Computed values

the gas-phase dissociation BMe2(O2CH) → BMe2 + O2CH was studied in B2GP-PLYP-D3(BJ)//ωB97X-D3(BJ) (remark: not checked against measurements), where its ΔE_diss(0 K) equals 5.74 eV.